First-principles data

According to r²SCAN, LuThPt2 (space group Amm2) has an electron occupation of the 5d subshell per lutetium atom of 1.9, an occupied Lu 5d band center relative to the Fermi level of -2.72 eV, an electron occupation of the 4f subshell per lutetium atom of 14, an occupied Lu 4f band center relative to the Fermi level of -5.07 eV, an electron occupation of the 6d subshell per thorium atom of 2.8 and an occupied Th 6d band center relative to the Fermi level of -3.11 eV.
At the r²SCAN level, Y2Pd3In5 (space group Cmc21) shows an electron occupation of the 4d subshell per yttrium atom of 2.0, an occupied Y 4d band center relative to the Fermi level of -2.28 eV, an electron occupation of the 4d subshell per palladium atom of 9.3, an occupied Pd 4d band center relative to the Fermi level of -3.33 eV, an electron occupation of the 5s subshell per indium atom of 1.1 and an occupied In 5s band center relative to the Fermi level of -5.83 eV.
According to r²SCAN, Sc₂Fe₂Ga (space group Immm, #71) has an electron occupation of the 3d subshell per scandium atom of 1.9, an occupied Sc 3d band center relative to the Fermi level of -1.76 eV, an electron occupation of the 3d subshell per iron atom of 6.8, an occupied Fe 3d band center relative to the Fermi level of -2.16 eV, an electron occupation of the 4s subshell per gallium atom of 1.3 and an occupied Ga 4s band center relative to the Fermi level of -7.03 eV.
At the r²SCAN level, Y₅GaS₄ (space group I4/m, #87) shows an electron occupation of the 4d subshell per yttrium atom of 2.1, an electron occupation of the 4s subshell per gallium atom of 1.2, an occupied Ga 4s band center relative to the Fermi level of -6.33 eV, an electron occupation of the 4p subshell per gallium atom of 2.5, an occupied Ga 4p band center relative to the Fermi level of -1.38 eV and an electron occupation of the 3p subshell per sulfur atom of 4.7.
At the r²SCAN level, La₂PdAl₃ (space group R-3m, #166) shows an electron occupation of the 5d subshell per lanthanum atom of 2.4, an occupied La 5d band center relative to the Fermi level of -2.15 eV, an electron occupation of the 4f subshell per lanthanum atom of 0.2, an occupied La 4f band center relative to the Fermi level of -1.45 eV, an electron occupation of the 4d subshell per palladium atom of 9.2 and an occupied Pd 4d band center relative to the Fermi level of -3.27 eV.
According to r²SCAN+rVV10, Cs₃KZn₂Br₈ (space group P-3m1, #164) has an electron occupation of the 4p subshell per bromine atom of 5.7 and a mean energy of the filled bromine 4p states measured from the valence band edge of -1.02 eV.
According to r²SCAN, La₃Ga₃Al (space group C2/m, #12) has an electron occupation of the 5d subshell per lanthanum atom of 2.1, an occupied La 5d band center relative to the Fermi level of -1.56 eV, an electron occupation of the 4f subshell per lanthanum atom of 0.1, an occupied La 4f band center relative to the Fermi level of -1.10 eV, an electron occupation of the 4s subshell per gallium atom of 1.1 and an occupied Ga 4s band center relative to the Fermi level of -6.00 eV.
According to r²SCAN, KZn(HPO₄)(H₂PO₄)·H₂O (space group P-1, #2) has an electron occupation of the 3p subshell per potassium atom of 6.0, a mean energy of the filled potassium 3p states measured from the valence band edge of -11.11 eV, an electron occupation of the 3d subshell per zinc atom of 9.9, a mean energy of the filled zinc 3d states measured from the valence band edge of -3.77 eV, an electron occupation of the 1s subshell per hydrogen atom of 0.4 and a mean energy of the filled hydrogen 1s states measured from the valence band edge of -7.05 eV.
At the r²SCAN+rVV10 level, Rb3NaPu2Se6 (space group C2/m) shows an electron occupation of the 4p subshell per rubidium atom of 6.0, a mean energy of the filled rubidium 4p states measured from the valence band edge of -10.50 eV, an electron occupation of the 6d subshell per plutonium atom of 2.4, an electron occupation of the 5f subshell per plutonium atom of 5.1, a mean energy of the filled plutonium 5f states measured from the valence band edge of -1.21 eV and an electron occupation of the 4p subshell per selenium atom of 4.7.
At the r²SCAN+U level, SrIn₂CrF₈ (space group P-1, #2) shows an electron occupation of the 5s subshell per indium atom of 0.8, a mean energy of the filled indium 5s states measured from the valence band edge of -4.45 eV, an electron occupation of the 5p subshell per indium atom of 0.8, a mean energy of the filled indium 5p states measured from the valence band edge of -3.94 eV, an electron occupation of the 3d subshell per chromium atom of 4.3 and a mean energy of the filled chromium 3d states measured from the valence band edge of -1.20 eV.
According to r²SCAN, MgSn₂F₆ (space group P2₁/c, #14) has an electron occupation of the 5s subshell per tin atom of 1.7, a mean energy of the filled tin 5s states measured from the valence band edge of -2.74 eV, an electron occupation of the 5p subshell per tin atom of 0.8, a mean energy of the filled tin 5p states measured from the valence band edge of -2.81 eV, an electron occupation of the 2p subshell per fluorine atom of 5.7 and a mean energy of the filled fluorine 2p states measured from the valence band edge of -3.63 eV.
At the r²SCAN level, Co₄Rh₃ (space group I4/mmm, #139) shows an electron occupation of the 3d subshell per cobalt atom of 7.7, an occupied Co 3d band center relative to the Fermi level of -2.88 eV, an electron occupation of the 4d subshell per rhodium atom of 8.3 and an occupied Rh 4d band center relative to the Fermi level of -3.00 eV.